Si-doped InGaZnO4 (R3m, 25% of In sites substituted, 3.1×10²¹ cm⁻³), host crystal with unmixed Ga and Zn layers at its undoped r2SCAN lattice constants, regularly spaced neutral dopants, without spin-orbit effects by LAK on r2SCAN geometries (remark: not checked against measurements) => EF − E_CBM 1.894 eV
3C-SiC crystal (F-43m) with 1.5×10²¹ phosphorus atoms per cubic centimeter incorporated on 3.12% of its carbon sites, neutral dopants in a periodic supercell, undoped r2SCAN lattice parameters, without SOC by TASK on r2SCAN geometries (remark: not checked against measurements) => height of the Fermi level above the conduction band bottom in the undoped crystal with the same free-electron density and a uniform neutralising background 0.691 eV